Compound & Symmetry & Case & Functional & Remark & Result \\
\hline
orthorhombic ruthenium diboride & - & Ca substituting for Ru (CaRu), 1/8 substitution & AM05 & doubtful: it includes the strain energy of another functional's geometry & substitution energy 4.66 eV \\
KAuC$_{2}$ & P4/mmm & neutral Au interstitial (Au$_{\mathrm{i}}$), 32 atoms/cell & LDA & - & calculated largest spacing between adjacent energy levels near the Fermi level 1.365 eV; calculated occupied-unoccupied gap 0.000 eV \\
Cs$_{4}$Cu$_{2}$SbBi & Amm2 & Zn substituting for Cu (ZnCu), with 25% zinc & LDA & doubtful: the moment doesn't fit the electron count, so bands are partly filled on this k-mesh & calculated largest spacing between adjacent energy levels near the Fermi level 0.399 eV; calculated occupied-unoccupied gap 0.000 eV \\
UWB$_{4}$ & Cmmm & neutral interstitial O atom (O$_{\mathrm{i}}$), 24 atoms/cell & GGA-PBEsol & - & DOS near E$_{F}$ (about ±0.4 eV) 0.802 states/eV per atom \\